{"formula": "alpha-Al2O3", "sg": "R-3c", "case": "P on Al's site, neutral, 1e20 defects/cm³, averaged over directions", "xc": "r²SCAN + T-matrix and Boltzmann transport", "remark": "this method missed its lab check", "reduction in lattice thermal conductivity at 300 K [%]": 20, "defect contribution to the thermal resistivity at 300 K [m K/kW]": 6.3}
{"formula": "dissociative ionization of gaseous Mo(CO)(PF3) by electron impact to give Mo(PF3) + CO⁺ + 2 e⁻", "xc": "r²SCAN-D4//ωB97X-D3(BJ)", "remark": "not checked against measurements; a ground state's spin is unsure", "thermodynamic threshold energy at 0 K [eV]": 15.93}
{"formula": "polar orthorhombic (Pca21) HfO2 with Ce on 6.25% of the cation sites", "case": "(111) film at +1% biaxial strain, one quasi-random Hf30Ce2O64 cell, uniform polarization reversal with oxygen crossing the cation planes, through Pbcm", "xc": "DFT (r2SCAN)", "remark": "the same calculation in r2SCAN+rVV10 missed its lab check; real films switch at far lower fields", "intrinsic coercive field from the maximum slope of the switching path, forward [MV/cm]": 18.0, "E_c,int from the path's maximum slope, backward direction [MV/cm]": 18.1}
{"formula": "an isolated pair of neutral Al and Ta atoms", "case": "lowest electronic state found, classical scattering by the repulsive part of the potential, by centre-of-mass energy", "xc": "scalar-relativistic r²SCAN", "remark": "not checked against measurements", "transport cross section at 100 eV [Å²]": 3.90, "transport cross section at 300 eV [Å²]": 2.34, "transport cross section at 1000 eV [Å²]": 1.19, "transport cross section at 3000 eV [Å²]": 0.603}